First-principles data

Task: estimate the DFT-r2SCAN result for RhPd$_2$Pt (P6$_3$/mmc).
Answer: interband ε2 (3 eV) 12 and interband ε2 (5 eV) 4.3

Task: estimate the DFT-r2SCAN result for V$_3$Cr$_3$Si$_2$ (R32).
Answer: interband ε2 (0.5 eV) 71, interband ε2 (0.75 eV) 64, interband ε2 (1 eV) 54, interband ε2 (1.25 eV) 45, interband ε2 (1.5 eV) 40 and interband ε2 (2 eV) 38

Task: estimate the DFT-r2SCAN result for LaPd5As2 (Immm).
Answer: interband ε2 (0.5 eV) 69, interband ε2 (0.75 eV) 36, interband ε2 (1 eV) 27, interband ε2 (1.25 eV) 23, interband ε2 (1.5 eV) 18 and interband ε2 (2 eV) 13

Q: What does DFT-r2SCAN give for PdPtZnAl (F$\bar{4}$3m)?
A: The interband ε2 (0.5 eV) is 41, the interband ε2 (0.75 eV) is 12, the interband ε2 (1 eV) is 4.5, the interband ε2 (1.25 eV) is 2.6, the interband ε2 (1.5 eV) is 2.4 and the interband ε2 (2 eV) is 4.4.

Task: estimate the DFT-r2SCAN result for HfNiIrAl (F$\bar{4}$3m).
Answer: interband ε2 (3 eV) 13 and interband ε2 (5 eV) 14

Q: What does DFT-r2SCAN give for Mg6Pd5As (Immm)?
A: The interband ε2 (0.5 eV) is 102, the interband ε2 (0.75 eV) is 62, the interband ε2 (1 eV) is 42, the interband ε2 (1.25 eV) is 29, the interband ε2 (1.5 eV) is 22 and the interband ε2 (2 eV) is 16.

Task: estimate the DFT-r2SCAN result for Y2RhSe (Cmcm).
Answer: interband ε2 (3 eV) 7.9 and interband ε2 (5 eV) 8.2

Task: estimate the DFT-r2SCAN result for V$_4$C$_2$PS (P$\bar{6}$m2).
Answer: interband ε2 (3 eV) 9.7 and interband ε2 (5 eV) 13

Q: What does DFT-r2SCAN give for ordered Ta$_{1.5}$Nb$_{0.5}$GaB (P3m1)?
A: The interband ε2 (0.5 eV) is 30, the interband ε2 (0.75 eV) is 27, the interband ε2 (1 eV) is 25, the interband ε2 (1.25 eV) is 25, the interband ε2 (1.5 eV) is 22 and the interband ε2 (2 eV) is 18.

Task: estimate the DFT-r2SCAN result for Mg$_6$GaGe$_2$ (Immm).
Answer: interband ε2 (0.5 eV) 36, interband ε2 (0.75 eV) 11, interband ε2 (1 eV) 6.1, interband ε2 (1.25 eV) 2.8, interband ε2 (1.5 eV) 1.9 and interband ε2 (2 eV) 2.4

Task: estimate the DFT-r2SCAN result for Rh$_3$CuIn$_4$ (I4/mmm).
Answer: interband ε2 (3 eV) 11 and interband ε2 (5 eV) 9.2

Task: estimate the DFT-r2SCAN result for Rh$_2$CrGa (I4/mmm).
Answer: interband ε2 (0.5 eV) 43, interband ε2 (0.75 eV) 38, interband ε2 (1 eV) 39, interband ε2 (1.25 eV) 43, interband ε2 (1.5 eV) 34 and interband ε2 (2 eV) 34

Q: What does DFT-r2SCAN give for Mg4Au3Ge (P4/mmm)?
A: The interband ε2 (3 eV) is 3.2 and the interband ε2 (5 eV) is 3.1.

Task: estimate the DFT-r2SCAN result for Pd8Bi2P (Immm).
Answer: interband ε2 (0.5 eV) 49, interband ε2 (0.75 eV) 41, interband ε2 (1 eV) 33, interband ε2 (1.25 eV) 29, interband ε2 (1.5 eV) 27 and interband ε2 (2 eV) 18

Q: What does DFT-r2SCAN give for Ni$_2$ZrGe (Cmcm)?
A: The interband ε2 (0.5 eV) is 40, the interband ε2 (0.75 eV) is 30, the interband ε2 (1 eV) is 25, the interband ε2 (1.25 eV) is 31, the interband ε2 (1.5 eV) is 31 and the interband ε2 (2 eV) is 23.

Q: What does DFT-r2SCAN give for FeB-type MnB?
A: The interband ε2 (3 eV) is 13 and the interband ε2 (5 eV) is 11.